VSnS2Se2 (space group Pm) was studied in PBE+D3(BJ), where its DOS near E_F (about ±0.2 eV) equals 0.468 states/eV per atom, its spin polarization near E_F equals 48.86 % and its largest local spin magnetic moment μ_spin equals 0.838 μB.
Within r²SCAN, a (100) slab of tetragonal BiY2O2 (space group I4/mmm) (9.7 Å thick) is found to have a DOS near E_F (about ±0.2 eV) of 0.176 states/eV per atom.
rhombohedral Ga2NAs (space group R3m) was studied in r²SCAN, where its DOS near E_F (about ±0.2 eV) equals 0.123 states/eV per atom.
Within PBEsol, a (001) slab of tetragonal Au2Mn (space group I4/mmm) (17.4 Å thick) is found to have a DOS near E_F (about ±0.2 eV) of 0.443 states/eV per atom, a spin polarization near E_F of -33.32 % and a largest local spin magnetic moment μ_spin of 3.799 μB.